Simulation summary

compound & space group & functional & remark & formation energy from the elements [eV/atom] \\
\hline
CsRbSe & P4/nmm & DFT (PBEsol) & - & -1.07 \\
Co3Pt5GeSi7 & Pm & MACE-MPA-0 (machine-learned potential) & - & -0.60 \\
PdSeTe & Pca21 & DFT (PBEsol) & - & -0.32 \\
La4N3H2F & P2/m & DFT (PBEsol) & - & -1.57 \\
Al3BP4 & P-43m & PET-OMat-S (machine-learned potential) & - & -0.42 \\
SiMoN2H4 & Amm2 & rev-vdW-DF2 & - & 0.06 \\
Pb3SSeTe & P3m1 & r2SCAN meta-GGA & doubtful: it includes the strain energy of another functional's geometry & -0.60 \\
ordered Sn0.5Ge0.5 & R-3m & DFT (PBEsol) & doubtful: it includes the strain energy of another functional's geometry & 0.03 \\